Within PET-OMat-S (machine-learned potential), Cu1 Ni1 Pt1 (P3m1) is found to have a bulk modulus of 192 GPa.
Within PBE+D3(BJ), Sc2 Se3 (R-3m) is found to have a bulk modulus of 39 GPa.